formula  space group  case  functional  workfunction [eV]
Mn4FeCo3  Immm  (114) surface  r²SCAN  4.66
CuIrTe4  P21/c  (201) surface  r2SCAN+rVV10  4.99